Computed values

We ran DFT-r2SCAN on Na2RuSbO6 in R-3 and found that its shear modulus is 40 GPa and its Young's modulus is 105 GPa.

We ran r2SCAN+rVV10 on LiFeSe2 in Pna21 and found that its shear modulus is 12 GPa and its Young's modulus is 33 GPa.

We ran r2SCAN+U+rVV10 on Fe9(OH)27·5H2O in P1 and found that its shear modulus is 41 GPa and its Young's modulus is 102 GPa.

We ran DFT-r2SCAN on TaOsIr in Imm2 and found that its shear modulus is 124 GPa and its Young's modulus is 330 GPa.

We ran DFT-r2SCAN on CdZn3O4 in I-42m and found that its shear modulus is 32 GPa and its Young's modulus is 90 GPa.

We ran r2SCAN+rVV10 on MgHgSeS in R3m and found that its shear modulus is 15 GPa and its Young's modulus is 42 GPa.

We ran DFT-r2SCAN on TiNbVAl in F-43m and found that its shear modulus is 67 GPa and its Young's modulus is 172 GPa.

When Mn2Ni in Pnma is calculated with DFT-r2SCAN, the shear modulus is 58 GPa and the Young's modulus is 149 GPa.

When Ta7Ir6Cu in P4/mmm is calculated with DFT-r2SCAN, the shear modulus is 103 GPa and the Young's modulus is 276 GPa.

We ran DFT-r2SCAN on Be13C5N2 in P-3m1 and found that its shear modulus is 90 GPa and its Young's modulus is 235 GPa.

When trigonal strontium digermanide is calculated with DFT-r2SCAN, the shear modulus is 33 GPa and the Young's modulus is 81 GPa.

When K3Mg2Mn4Zn6P9 in C2/m is calculated with DFT-r2SCAN, the shear modulus is 30 GPa and the Young's modulus is 74 GPa.

When Co3Cu5 in P4/mmm is calculated with DFT-PBEsol, the shear modulus is 73 GPa and the Young's modulus is 193 GPa.

When Tl2Hg2Cd4Te7 in P42nm is calculated with r2SCAN+rVV10, the shear modulus is 7 GPa and the Young's modulus is 20 GPa.

We ran DFT-PBEsol on Li5Ba4B30 in P4/m and found that its shear modulus is 134 GPa and its Young's modulus is 308 GPa.

When spinel Cu2GeO4 in I41/amd is calculated with r2SCAN+U, the shear modulus is 61 GPa and the Young's modulus is 157 GPa.

When Li2FeO3 in P21/c is calculated with r2SCAN+U, the shear modulus is 86 GPa and the Young's modulus is 203 GPa.

We ran r2SCAN+rVV10 on Cs2Te (dicesium telluride) in P63/mmc and found that its shear modulus is 3 GPa and its Young's modulus is 9 GPa.

When Ca2Fe4Si3As in Amm2 is calculated with DFT-r2SCAN, the shear modulus is 63 GPa and the Young's modulus is 152 GPa.

When Tl3In2O5(OH)5 in Pm is calculated with r2SCAN+rVV10, the shear modulus is 47 GPa and the Young's modulus is 125 GPa.

When LiInGeAs in R-3m is calculated with r2SCAN+rVV10, the shear modulus is 37 GPa and the Young's modulus is 89 GPa.

We ran DFT-r2SCAN on WPt3 in I4/mmm and found that its shear modulus is 122 GPa and its Young's modulus is 324 GPa.

We ran DFT-r2SCAN on MnFePd2 in Cmmm and found that its shear modulus is 65 GPa and its Young's modulus is 170 GPa.

When InGeSb in C2/m is calculated with r2SCAN+rVV10, the shear modulus is 22 GPa and the Young's modulus is 55 GPa.